DFT results

A C atom (bonded to 3 H and Al) of intact adsorbed AlMeCl2 on amorphous HfO2 with 6.7 OH per nm² (coverage 0.84 per nm²) was studied in r2SCAN on r2SCAN+rVV10 geometries (remark: one small patch, and a learned potential made the glass; partly dissociated, with a bond stretched by over 18%), where its ground-state partial charge on C from Bader analysis equals -0.69 e, its C Bader charge (core-hole state, incl. hole charge) equals -1.36 e and its increase in the adsorbate's Bader electron population with the core hole (an overestimate of the charge transfer) equals 0.12.